DFT results

HfCl₄ on clean Co(0001), molecular adsorption, coverage 1.19 nm⁻² | rev-vdW-DF2 | shortest interfacial Hf-Co bond, adsorbate Hf to substrate Co: 2.29 Å
HfCl₄ on unpassivated CoSi₂(111), Si-Co-Si trilayer-terminated, molecular adsorption, coverage 0.91 nm⁻² | rev-vdW-DF2 (remark: at best metastable, as a reacted form is lower in r2SCAN+rVV10) | shortest interfacial Hf-Co bond, adsorbate Hf to substrate Co: 2.63 Å